First-principles data

r²SCAN with spin–orbit coupling gives CoGa5Ni4 [P4/mmm] a magnetic anisotropy constant K of -0.024 MJ/m³ and a magnetocrystalline anisotropy energy of -0.018 meV per magnetic atom.
GW (G₀W₀@HSE06) gives CuP2YZn [P3m1] a calculated energy band gap of 0.69 eV.
r²SCAN with spin–orbit coupling gives Co2PdTi2 [P4/mbm] a magnetic anisotropy constant K of 0.22 MJ/m³ and a magnetocrystalline anisotropy energy of 0.046 meV per magnetic atom.
r2SCAN predicts that Li3O8Pt3 [R-3m] has a hull distance of 0.0 meV atom⁻¹, a cohesive energy of 4.35 eV/atom, an electronic density of states at the Fermi level N(E_F) of 0.05 per eV per atom, an unenhanced Sommerfeld coefficient γ of 1.8 mJ/(mol K²), a density of 8.01 g cm⁻³ and a formation energy with SOC of -1.197 eV/atom.
HSE06 with spin–orbit coupling predicts that CB electrons in SSb2Te2 [R-3m] has a maximum power factor divided by relaxation time at 300 K of 3.4 ×10¹⁰ W/(m K² s), a maximum power factor divided by relaxation time at 600 K of 18 ×10¹⁰ W/(m K² s) and a maximum power factor divided by relaxation time at 900 K of 43 ×10¹⁰ W/(m K² s).
r2SCAN gives B2CIr2Np [I4/mmm] a B quadrupolar coupling constant C_Q (absolute value) of 1.14 MHz, a highest B NQR frequency of 0.569 MHz and an EFG tensor eigenvalue V_zz for C of -2.53 ×10²¹ V/m².
r²SCAN+rVV10 gives Im-3m Li(110) on P3221 SiO2(01-11) (remark: this method failed a lab check: work of separation) a work per unit area to separate the interface into two free surfaces of 1.89 J/m2.
HSE06 with spin–orbit coupling gives silver arsenate [C2/c] a Seebeck coefficient S (undoped, DOS scattering, 600 K) of -1088 μV K⁻¹.
r2SCAN predicts that the 197Au Mössbauer spectrum of AuGaS2 [Fdd2] has an electric quadrupole splitting at the gold nucleus of -4.72 mm/s, an EFG tensor eigenvalue V_zz for Au of -44.3 ×10²¹ V/m² and an EFG asymmetry parameter η at the Au site of 0.14.
r2SCAN predicts that AuBPt3 [C2/m] has a B quadrupolar coupling constant C_Q (absolute value) of 0.360 MHz and a highest B NQR frequency of 0.183 MHz.
r2SCAN predicts that IrPtSb4 [P2_1/c] has an EFG tensor eigenvalue V_zz for Ir of -5.02 ×10²¹ V/m², an EFG asymmetry parameter η at the Ir site of 0.40, an Ir quadrupolar coupling constant C_Q (absolute value) of 99.1 MHz, a highest Ir NQR frequency of 50.8 MHz, an EFG tensor eigenvalue V_zz for Pt of -1.85 ×10²¹ V/m² and an EFG asymmetry parameter η at the Pt site of 0.65.
r2SCAN gives Sr2AlIrO6 [Fm-3m] (remark: With all its spins parallel, the crystal lies 24 meV per spin above this order in r2SCAN, which is far more than in the model. So its spins don't follow the model, and none of these values can be relied on) a Curie–Weiss temperature of -2.0 K.
r2SCAN gives FePt6Ta2 [C2/m] an EFG asymmetry parameter η at the Ta site of 0.61.
r2SCAN predicts that recoil-free γ-ray resonance absorption by iridium-193 in Au3Ga4IrY2 [P-4m2] has an electric quadrupole splitting at the iridium nucleus of -1.81 mm/s, an EFG tensor eigenvalue V_zz for Ir of -11.8 ×10²¹ V/m² and an EFG asymmetry parameter η at the Ir site of 0.00.
r²SCAN+rVV10 gives BaNpSe3 [Pnma] an average Ba Bader charge of 1.46 e, an average Np Bader charge of 1.88 e and an average Se Bader charge of -1.12 e.
r²SCAN with spin–orbit coupling gives Ir8MnRh2 [C2/m] a magnetic anisotropy constant K of 0.66 MJ/m³ and a magnetocrystalline anisotropy energy of 0.63 meV per magnetic atom.
r²SCAN with spin–orbit coupling predicts that Ba3Bi2S4Te2 [R-3m] (remark: The undoped crystal's own electrons and holes change the coefficient by 10 μV/K or more up to 10¹⁸ per cm³ at 300 K, up to 10¹⁹ at 600 K and up to 10²⁰ at 900 K, and the second set's often at heavier doping and lower temperature too. Those values, of which some even have their sign reversed, hang on the gap, and on giving electrons and holes the same relaxation time. r2SCAN usually makes a gap too narrow. HSE06 gives these bands a gap of 0.33 eV) has an undoped c-axis Seebeck coefficient at 300 K of -267 μV K⁻¹, an undoped c-axis Seebeck coefficient at 600 K of -140 μV K⁻¹ and an undoped c-axis Seebeck coefficient at 900 K of -89 μV K⁻¹.
r²SCAN+rVV10 with HSE06 band edges predicts that P63/mmc Sr(10-11) on Pnnm FeSe2(101) (remark: this method failed a lab check: a barrier's change between two metals on one substrate) has an n-type SBH of 0.80 eV and a p-type SBH of 0.75 eV.
r2SCAN gives Au3IrZn6 [P2_1/m] an EFG tensor eigenvalue V_zz for Ir of -5.73 ×10²¹ V/m², an EFG asymmetry parameter η at the Ir site of 0.83, an Ir quadrupolar coupling constant C_Q (absolute value) of 113 MHz and a highest Ir NQR frequency of 62.8 MHz.
r²SCAN with spin–orbit coupling predicts that Zr2MnNi9 [P4/mmm] has a magnetic anisotropy constant K of -0.067 MJ/m³ and a magnetocrystalline anisotropy energy of -0.031 meV per magnetic atom.
r2SCAN predicts that recoil-free γ-ray resonance absorption by gold-197 in AuGaIrLa2 [P2_1/m] has an electric quadrupole splitting at the gold nucleus of 2.28 mm/s, an EFG tensor eigenvalue V_zz for Au of 21.5 ×10²¹ V/m² and an EFG asymmetry parameter η at the Au site of 0.10.
r2SCAN gives CoFe3Pt6 [P2_1/m] an EFG asymmetry parameter η at the Co site of 0.06.
r2SCAN gives amorphous Fe–Ta–B (75 at.% Fe, 7 at.% Ta and 18 at.% B) (remark: a learned potential made the glass; the density missed its lab check) an elastic modulus of 150.267 GPa, a mean coordination by solid-angle shells of 12.275 and a mean bond length by solid-angle shells of 2.504 Å.
r²SCAN+rVV10 predicts that BaTiSi3O9(11-20) [P-6c2] with a Ti3Ge(101) [I-4] overlayer has a dipole potential step across the interface of -0.99 eV.
r²SCAN+rVV10 gives BBaRu [P4/nmm] a first-neighbor distance r(Ru–B) of 2.11 Å and a first-neighbor distance r(Ba–B) of 3.17 Å.
r²SCAN+U gives CoFeMgO4 [P4_122] a Co quadrupolar coupling constant C_Q (absolute value) of 4.14 MHz, a highest Co NQR frequency of 0.840 MHz, an EFG tensor eigenvalue V_zz for Fe of -2.72 ×10²¹ V/m² and an EFG asymmetry parameter η at the Fe site of 0.37.
r²SCAN with HSE06 band edges gives the point defect Fe_Y in YAG (YAG) (under the most favorable growth conditions for the defect) an E_form at the VBM (q = 0) of 1.38 eV, an E_form at the VBM (q = -1) of 4.92 eV and an E_form at the VBM (q = -2) of 10.88 eV.
r2SCAN gives recoil-free γ-ray resonance absorption by iridium-193 in AgIr2Mg3Y3 [P-62m] an electric quadrupole splitting at the iridium nucleus of 2.51 mm/s, an EFG tensor eigenvalue V_zz for Ir of 16.3 ×10²¹ V/m² and an EFG asymmetry parameter η at the Ir site of 0.00.
r²SCAN+rVV10 predicts that Cs2GeHgTe4 [I-42m] has an EFG tensor eigenvalue V_zz for Hg of -9.57 ×10²¹ V/m² and an EFG asymmetry parameter η at the Hg site of 0.00.
r2SCAN gives cesium osmiamate [Pnma] an EFG tensor eigenvalue V_zz for Os of 6.93 ×10²¹ V/m² and an EFG asymmetry parameter η at the Os site of 0.38.
r2SCAN gives Cs4O4Os [I4/m] an Os quadrupolar coupling constant C_Q (absolute value) of 607 MHz, a highest Os NQR frequency of 304 MHz and an EFG tensor eigenvalue V_zz for O of -1.95 ×10²¹ V/m².
r²SCAN+rVV10 gives KAlH4P4O14 [P-1] (at 300 K) a lattice thermal conductivity along the a axis within a single 100 nm grain of 2.6 W m-1 K-1, a b-axis κ_ph within one 100 nm crystallite of 1.8 W m-1 K-1 and an intragranular κ_lat along the c axis (grain size 100 nm) of 2.3 W m-1 K-1.